Simulation summary

HSE06 hybrid DFT gives monoclinic ordered In0.6Al0.4P0.6Sb0.4 in Cm, no. 8 a lattice constant a of 14.01 Å, a unit-cell parameter b of 4.230 Å, a lattice constant c of 10.32 Å, a density of 4.574 g cm⁻³, an avg. NN distance rNN of 2.508 Å and a cell angle beta (conventional cell) of 119.2 deg.